At the the bands' velocities (r²SCAN, with PBEsol's spin-orbit correction) level, Li5Pd4Pt (space group R-3m, rhombohedral) (spin-orbit: if heavy) shows a ħω_p (r2SCAN, incl. any SOC correction) of 6.07 eV.

According to the bands' velocities (r²SCAN, with PBEsol's spin-orbit correction), Pd6AuSb (space group Fm-3m) (spin-orbit: if heavy) has a ħω_p (r2SCAN, incl. any SOC correction) of 2.75 eV.

According to the bands' velocities (r²SCAN, with PBEsol's spin-orbit correction), PtTe (space group R-3m, rhombohedral) (spin-orbit: if heavy) has a ħω_p (r2SCAN, incl. any SOC correction) of 5.43 eV.

According to the bands' velocities (r²SCAN, with PBEsol's spin-orbit correction), LuBiO2 (space group R-3m, rhombohedral) has a ħω_p (r2SCAN, incl. any SOC correction) of 5.12 eV.

At the the bands' velocities (r²SCAN, with PBEsol's spin-orbit correction) level, ScTiTaMoC4 (space group P63mc) (spin-orbit: if heavy) shows a ħω_p (r2SCAN, incl. any SOC correction) of 1.66 eV.

According to the bands' velocities (r²SCAN, with PBEsol's spin-orbit correction), Ta3W2Al (space group P4/mmm, tetragonal) (spin-orbit: if heavy) has a ħω_p (r2SCAN, incl. any SOC correction) of 2.96 eV.

At the the bands' velocities (r²SCAN, with PBEsol's spin-orbit correction) level, TaWPS (space group Pmm2, orthorhombic) (spin-orbit: if heavy) shows a ħω_p (r2SCAN, incl. any SOC correction) of 5.11 eV.

According to the bands' velocities (r²SCAN, with PBEsol's spin-orbit correction), Lu3SnSe2 (space group Immm, orthorhombic) (spin-orbit: if heavy) has a ħω_p (r2SCAN, incl. any SOC correction) of 4.02 eV.

At the the bands' velocities (r²SCAN, with PBEsol's spin-orbit correction) level, Zr3SnO (space group Cmcm) shows a ħω_p (r2SCAN, incl. any SOC correction) of 3.08 eV.

At the the bands' velocities (r²SCAN, with PBEsol's spin-orbit correction) level, WMoAlB2 (space group Cmcm, orthorhombic) (spin-orbit: if heavy) shows a ħω_p (r2SCAN, incl. any SOC correction) of 4.79 eV.

At the the bands' velocities (r²SCAN, with PBEsol's spin-orbit correction) level, ZrPd2Pt (space group P4/mmm) (spin-orbit: if heavy) shows a ħω_p (r2SCAN, incl. any SOC correction) of 2.55 eV.

At the the bands' velocities (r²SCAN, with PBEsol's spin-orbit correction) level, Rh3GaBi2 (space group P-62m) (spin-orbit: if heavy) shows a ħω_p (r2SCAN, incl. any SOC correction) of 4.59 eV.

At the the bands' velocities (r²SCAN, with PBEsol's spin-orbit correction) level, Sc4Sb3Te (space group Cmmm, orthorhombic) shows a ħω_p (r2SCAN, incl. any SOC correction) of 3.41 eV.

At the the bands' velocities (r²SCAN, with PBEsol's spin-orbit correction) level, Y5Bi4S (space group R-3m, rhombohedral) (spin-orbit: if heavy) shows a ħω_p (r2SCAN, incl. any SOC correction) of 2.42 eV.

At the the bands' velocities (r²SCAN, with PBEsol's spin-orbit correction) level, Zr4Mo3Re3Tc2 (space group P-6m2) (spin-orbit: if heavy) shows a ħω_p (r2SCAN, incl. any SOC correction) of 2.98 eV.

According to the bands' velocities (r²SCAN, with PBEsol's spin-orbit correction), Rb3Au3Zn4 (space group P-3m1, trigonal) has a ħω_p (r2SCAN, incl. any SOC correction) of 4.41 eV.